Calculated properties

PdPbS (space group #29) by PET-OMat-S (machine-learned potential) (remark: without LO-TO splitting) → highest zone-center phonon frequency 271 cm-1
Fe5Pb2Ge (space group #139) by SevenNet-0 (machine-learned potential) (remark: without LO-TO splitting) → highest zone-center phonon frequency 194 cm-1
NaRuBi2O6 (space group #146) by SevenNet-l3i5 (machine-learned potential) (remark: without LO-TO splitting) → highest zone-center phonon frequency 549 cm-1
BaScTe2F (space group #123) by PET-MAD-S 1.6 (machine-learned potential) (remark: without LO-TO splitting) → highest zone-center phonon frequency 260 cm-1